Simulation summary

| crystal | space group | system | functional | average in-plane stress (σxx + σyy)/2 (tensile > 0) [GPa] |
|---|---|---|---|---|
| W2Mo2S7Se | P3m1 | +0.75% biaxial strain in the (0001) plane | SCAN+rVV10 | 2.252 |
| TaNbMo8 | Cmmm | +2% biaxial strain in the (001) plane | GGA-PBEsol | 7.224 |
| MnAl5 | P-62m | biaxial ε∥ = +1.5%, (0001) plane | LDA | 3.713 |
| Sn6STe5 | P-3m1 | biaxial ε∥ = -4.5%, (10-10) plane | HSE | -3.549 |